First-principles data

| formula | symmetry | case | functional | remark | result |
|---|---|---|---|---|---|
| the gas-phase ion-pair formation e⁻ + CHFBr → CFBr⁺ + H⁻ + e⁻ | - | - | r2SCAN-D4//ωB97X-D3(BJ) | not checked against measurements | thermochemical threshold at 0 K 12.30 eV |
| the reaction NHNH* → 2 NH* on Rh(211) | - | - | harmonic transition-state theory on rev-vdW-DF2 | this method missed its lab check on barriers | log10 k_fwd (s⁻¹) at 200 °C 5.8; log10 k_fwd (s⁻¹) at 300 °C 7.1; log10 k_fwd (s⁻¹) at 400 °C 8.1; log10 of the backward rate constant in site⁻¹ s⁻¹ at 300 °C and unit coverages -3.1; log10 γ at 300 °C, γ = reaction probability per gas-surface collision 0.0 |
| neutral V atom interacting with a neutral Ru atom in vacuum | - | lowest state found, positive when the dipole vector (− to +) points toward Ru | scalar-relativistic r2SCAN | - | permanent dipole moment (PDM) at R = 0.6 Å -1.36 D; permanent dipole moment (PDM) at R = 0.7 Å -2.04 D; permanent dipole moment (PDM) at R = 0.8 Å -1.87 D; permanent dipole moment (PDM) at R = 0.9 Å -2.09 D; permanent dipole moment (PDM) at R = 1 Å -2.22 D; permanent dipole moment (PDM) at R = 1.1 Å -2.04 D |
| gaseous GaHI⁻ | - | singlet, anion of: hydridoiodogallium | ωB97X-D3(BJ) | - | internuclear separation R(Ga–H) 1.699 Å; internuclear separation R(Ga–I) 2.763 Å; bond angle ∠(H–Ga–I) 92 degrees |
| the aqueous cleavage of the Ge-S bond of Ge(OH)3-SGeH3 (a cluster model of sulfur-passivated germanium) by H2O2 (keeping its O-O bond) | - | 3 further explicit waters, etchant at 1 mol/L, associative path | ωB97M-V/SMD//B3LYP-D4 | this method missed its lab check | electronic energy ΔE of the prereaction complex referenced to the free reactants -46.8 kJ/mol; electronic energy of the first transition state (Ge–O bond formation with 2 hydrogen transfers) with respect to the isolated reactants 15.2 kJ/mol; electronic energy ΔE of the first intermediate (an adduct) with the separated reactants as zero -7.0 kJ/mol; electronic energy of TS2 (H transfer) relative to the separated reactants 49.9 kJ/mol; electronic energy ΔE of intermediate 2 (adduct) referenced to the free reactants 33.4 kJ/mol; electronic energy of TS3 (Ge-S bond cleavage) relative to the separated reactants 35.5 kJ/mol |
| amorphous In-Ga-Zn oxide (In:Ga:Zn = 2:2:1) | - | O atom (bonded to 2 In and 1 Ga at 1.84 to 2.23 Å), defect-free, quenched sample 8 | r2SCAN with semicore states | such values missed their lab check; a learned potential made the glass | C_Q (e²qQ/h) of ¹⁷O 3.10 MHz |
| Au | Fm-3m | Pd on Au's site | LAK + defect scattering theory | - | dρ_0/dc (c → 0) 0.509 μΩ cm per at.% |
| Ti(HBr)(NH)Br* dissociation into Ti(NH)Br* and HBr* on the N/Ti-terminated TiN(100) surface | - | - | harmonic transition-state theory on rev-vdW-DF2 | this method missed its lab check on barriers; freeing the products takes more than this barrier; a reactant or product has no intact minimum | log10 k_fwd (s⁻¹) at 200 °C 11.0; log10 k_fwd (s⁻¹) at 300 °C 11.3; log10 k_fwd (s⁻¹) at 400 °C 11.5 |
| a Ge dangling bond (backed by three Ge) near the interface of Al2O3 on Ge(001) | - | 0.6 Å into the Ge from interface 2, the lower (001) face of Ge against Al2O3, total charge +1, reaction: Ge-H + H on an anion → bare Ge + H2 | DFT-r2SCAN | one path at one site in one model; a doubtful saddle; no saddle lies above both ends; a lower spin state wasn't relaxed; not checked against measurements | activation energy of the reverse reaction 0.00 eV |
| bare Si(001)-(2×1) surface, biaxial strain −3.0% | - | reaction Ge (adatom) + Si (top layer) → Ge (top layer) + Si (adatom) (an adatom's exchange into the top layer), 2.22 nm² supercell | RPBE//r2SCAN+rVV10 | not checked against measurements | reaction energy 0.35 eV; reaction energy to the product, at the best site found 0.09 eV |
| GeCl₄(NH₃)(g) dissociating to GeCl₄(g) and NH₃(g) | - | - | ωB97M-V//ωB97X-D3(BJ) | not checked against measurements | D_0 0.14 eV |
| free-standing (001) slab of polar orthorhombic (Pca21) Hf₀.₅Zr₀.₅O₂ with 6 cation layers | - | polar c axis, alternating Hf and Zr planes, 2 HF adsorbed on each surface per 26 Å² cell, surfaces labeled by the as-cut polarization | one-shot HSE06 on r2SCAN+rVV10 orbitals and geometries | not checked against measurements; the film left that phase as it relaxed, and what it became depends on the search; sensitive to the arrangement of H; the k-mesh can miss a band edge | ionization energy at the positive polar face 7.31 eV; ionisation energy at the polarisation's negative face 7.30 eV; electron affinity (EA) on the face with positive polarisation charge 1.59 eV; EA (negative polar face) 1.59 eV; computed electronic band gap (counting any surface states) 5.72 eV |
| Br₂/C54-TiSi₂(001) adsorption system with a bare substrate | - | coverage 0.64 per nm², reacted: split into 2 × Br (on Ti), 1 Br-Br bond opened | r2SCAN+rVV10 | not checked against measurements; the thin slab distorts; the surface is metastable, as it has a lower form | reactive adsorption energy relative to the gas-phase molecule (negative = exothermic) -5.36 eV |
| rutile germanium dioxide | - | vacancy–fluorine defect pair (V_O–F_O), in the lowest-energy configuration along its migration path | DD-r2SCAN | a rival form or path lies close; not checked against measurements | relaxation volume in charge state +1 with the Fermi level at the valence band maximum -1.3 Å³; relaxation volume in charge state +1 with the Fermi level at the conduction band minimum 7.0 Å³ |
| a-SiO₂ on (010)-oriented β-Ga₂O₃ | - | mean line of the regular O atoms inside the amorphous SiO2 in a stack | PBEsol on HSE06 geometries | one small model of the interface | site-to-site standard deviation of the initial-state O 1s binding energy shift 0.16 eV |
| a-InGaZnO₄ (cooling rate 270 K/ps) | - | Ga atom (bonded to 4 O; 3.98 Å from the defect) at an O vacancy (charge +2; the missing O was bonded to 1 In, 1 Ga and 2 Zn; nearest metals In at 2.2 Å, Ga at 2.4 Å, Zn at 2.4 Å, Zn at 2.5 Å and In at 3.6 Å) | DFT-r2SCAN | not checked against measurements; a learned potential made the glass; without the cell's charged background, about 0.2 eV higher per unit of positive charge; with the core hole its sign may differ | initial-state gallium 1s core-electron binding energy minus its mean value in the film without defects 0.18 eV; Ga 1s BE shift (initial state only, same atom, defective minus pristine) 0.15 eV |